First-principles data

* AlN in F-43m, (110) surface, 9.3 Å film: HSE06@PBE conduction band minimum below the vacuum level 2.71 eV [lab value: AlN (phase not stated): electron affinity 1.9 eV (clean surface, approximate)]
* 2H-SnS2 in P-3m1, sheet, 2 layers: optB86b-vdW conduction band minimum below the vacuum level 5.39 eV [lab value: SnS2 (P-3m1): electron affinity 4.16 eV (single crystal, 300 K, slight surface contamination, possible band bending, XPS and IPES)]
* Al1 In1 P1 Sb1 in P3m1, trigonal, (11-20) face, thickness t = 8.5 Å: DFT (PBEsol) conduction band minimum below the vacuum level 4.06 eV
* As1 Ga1 In1 Sb1 in R3m, rhombohedral, (11-20) face, thickness t = 8.6 Å: DFT (PBE) conduction band minimum below the vacuum level 3.91 eV
* Hg1 Mg1 Se1 Te1 in R3m, rhombohedral, (11-20) face, thickness t = 6.7 Å: DFT (PBE) conduction band minimum below the vacuum level 3.83 eV
* Ca2Zn2S3Se in P3m1, (11-20) surface, 8.3 Å film: DFT (PBE) conduction band minimum below the vacuum level 2.80 eV
* C1 Si7, sheet: DFT (PBE) conduction band minimum below the vacuum level 4.64 eV
* Al1 Li1 S2 in R3m, rhombohedral, (11-20) face, thickness t = 11.3 Å: DFT (PBEsol) conduction band minimum below the vacuum level 3.79 eV